formula; system; theory; remark; result
surface reaction PF2O_ads → PF2_ads + O_ads on single-crystal Mo(110); -; optB88-vdW//rev-vdW-DF2; not checked against measurements; reaction energy relative to isolated adsorbed species, without coadsorbate interactions -0.81 eV
bare Ru(10-10); etch step Cl2(g) → 2 Cl (each on 2 Ru) (Cl2 breaking its Cl-Cl bond), 0.92 nm² cell; r2SCAN+rVV10; "not checked against measurements; its electronic state is in doubt; r2SCAN+rVV10's magnetism here may be an artefact"; reaction energy relative to the separated reactants -5.72 eV
hydroxylated α-cristobalite SiO2(101) (single silanols, 4.9 OH/nm²); "reaction O-AlMe2* + OH → O-AlMe(CH2)* + H2O (hydrogen abstraction by a radical; following O-H* + AlMe3 → O-AlMe2* + CH4; the grafted Al is bonded to one O and one OH of the surface), 1.63 nm² surface cell"; r2SCAN+rVV10; not checked against measurements; "energy of the separated products relative to the separated reactants -0.89 eV; energy of reaction with all products still adsorbed, relative to the isolated reactants -1.09 eV; energy required to desorb the gaseous product 0.21 eV"